{"compound": "ReSi5N8", "space_group": "P1", "system": "middle pair", "method": "DFT-r2SCAN", "remark": "doubtful", "calculated widest band gap in the vicinity of the Fermi level [eV]": 0.858}
{"compound": "Al3Ru2", "space_group": "I4/mmm", "system": "copper-for-aluminum substitution (next to 6 Al and 8 Ru), substituted fraction x = 1/15", "method": "DFT-HSE06", "remark": "doubtful: it includes the strain energy of another functional's geometry", "ΔE_sub [eV]": 2.6}